DFT results

- TaCl3 adsorbed on the nitrogen-terminated (10-11) face of epsilon-phase TaN: detailed balance with unit sticking on rev-vdW-DF2 (remark: this method missed its lab check on binding energies) log10 k_des (s⁻¹) at 200 °C -42.2, log10 k_des (s⁻¹) at 300 °C -31.8, log10 k_des (s⁻¹) at 400 °C -24.6
- benzotriazole adsorbed on bare Mo(110), coverage 0.89 per nm², intact: r2SCAN+rVV10 (remark: this method missed its lab check) E_ads (negative for stable adsorption) -4.09 eV
- antipolar orthorhombic (Pbca) HfO2 with Mo on 6.25% of the cation sites and charge-compensating vacancies on 3.12% of the cation sites, zero external stress, random alloy modelled by one Hf29Mo2O64 SQS: LDA (remark: not checked against measurements) shortest edge length of the pseudo-cubic unit cell 4.930 Å, intermediate pseudocubic lattice constant 4.990 Å, pseudocubic long-axis length 5.166 Å
- rutile SnO2 (P42/mnm), vacancy of O next to a vacancy of Sn, charge -1, spin 1/2, about C1 symmetry, nucleus: Sn with 6 O at 2.06 to 2.09 Å, 3.58 Å from the atom with the most spin: r2SCAN on HSE06 geometries Voronoi atomic spin population ρ -0.001 electrons
- amorphous oxide of Ga and Zn in the atomic ratio 2:1, Ga atom (bonded to 4 O; 3.82 Å from the defect) at an O vacancy (charge 0; the missing O was bonded to 3 Ga; nearest metals Ga at 1.4 Å, Ga at 1.6 Å, Ga at 2.3 Å, Zn at 3.2 Å and Ga at 3.3 Å): r2SCAN (remark: not checked against measurements; a learned potential made the glass; with the core hole its sign may differ) initial-state Ga 1s core-level binding energy shift relative to the Ga average in the defect-free film 0.04 eV, ΔEB(Ga 1s, initial state) with respect to the same site in the defect-free cell -0.04 eV
- Σ83 (119)[1-10] symmetric tilt grain boundary in diamond-cubic C: r2SCAN (remark: not checked against measurements) bulk cleavage energy on the grain boundary planes 13.04 J/m²
- Cu5Zn8 (I-43m): rev-vdW-DF2 (remark: not checked against measurements) ΔEf -0.1 eV atom⁻¹; vs measured: formation enthalpy = -158 kJ/mol (298 K)
- polar orthorhombic (Pca21) HfO2 with In on 6.25% of the cation sites and compensating vacancies on 1.56% of the O sites, stress-free, one quasi-random Hf30In2O63 cell, uniform polarization reversal with the polar and spacer layers swapping roles: PBEsol (remark: not checked against measurements; another path to the same state is lower) ΔEsw (switching barrier) 91.8 meV per formula unit